Computed values

At the r2SCAN meta-GGA level, BeBa$_3$ON$_2$ (space group P4/mmm) shows a hole mass (in the ab plane) of 0.78 m_e and a hole mass (along c) of 3.4 m_e.
According to r2SCAN meta-GGA, CuGdCaSe$_2$S (space group Cmcm) has a hole mass (along a) of 0.94 m_e, a hole mass (along c) of 1.1 m_e and a hole mass (along b) of 1.4 m_e.